Simulation summary

Compound	Space group	Method	Calculated bandgap [eV]	experiment
MoO3	No. 43	HSE06 hybrid DFT	3.20	MoO3 (α): band gap 3.0 eV (approximate, reported values vary from 2.7 to 3.2 eV)